Calculations on MgCd3S2Te2 in No. 156 with MACE-MPA-0 (machine-learned potential) (remark: without LO-TO splitting) yield a top optical phonon of 323 cm-1.

With rMS-RPBEl, we obtain for Ir2C in No. 58 a density of states within about 0.2 eV of the Fermi level of 0.494 states/eV per atom.

Calculations on AlCo6P4 in No. 187 with GGA-PBEsol yield a phonon-limited resistivity at 300 K of 70 μΩ cm.

Calculations on CsLuO2 in P63/mmc with r2SCAN+D3(BJ)-ATM yield an energy of formation of -2.9 eV/atom.

Calculations on CaLa2TiO6 in No. 148 with GGA-PBEsol yield a volume of 13 Å³/atom.

Calculations on MgZr4Ag in No. 123 with SevenNet-l3i5 (machine-learned potential) yield a shear modulus (Hill average) of 23.04 GPa, a Young's modulus (Hill average) of 62.79 GPa, an elastic constant C11 of 86.56 GPa, an elastic constant C12 of 64.15 GPa, an elastic constant C13 of 72.64 GPa and an elastic constant C33 of 104.3 GPa.

With HSE12s, we obtain for MoCo in No. 123 (fixed MoIr cell) a lowest optical phonon at the zone centre (negative if imaginary) of 218.6 cm⁻¹.

With HSE12s+SOC, we obtain for In3Al2As3Sb2 in No. 160 a calculated band gap of 0.0 eV.